HISS predicts that a V_O–Cl complex near the m-HfO₂(001)/a-SiO₂ interface (within monoclinic HfO₂, 0.7 Å away from interface no. 1) (remark: one site in one model; the defect moves or rebonds away from this site; the same calculation in HSE06 missed its lab check) has an E(+1/0) − E_v, m-HfO₂ of 5.96 eV.